Computed values

With HSE, we obtain for K₂UBr₆ [Fm3̄m, cubic] a formation energy of -1.77 eV/atom.